DFT results

La₂LiMnO₆ in #225 | r2SCAN+U | ΔHf -2.82 eV per atom
Mn₃Na₂O₄ in #12 | r2SCAN+rVV10 | ΔHf -1.74 eV per atom